Computed values

| compound | system | method | remark | energy of the final state relative to the neutral passivated site alone and H2 in the gas [eV] |
|---|---|---|---|---|
| As atom with a dangling bond and two back bonds to Ga near the boundary between Al$_{2}$O$_{3}$ and As-terminated (001) GaAs | 0.7 Å into the GaAs from interface 1, the upper As-terminated (001) face of GaAs against Al2O3, total charge 0, reaction: As-H + H′2 → As-H′ + HH′ | HISS | one path at one site in one model; an end point may not be fully relaxed; not checked against measurements | 0.29 |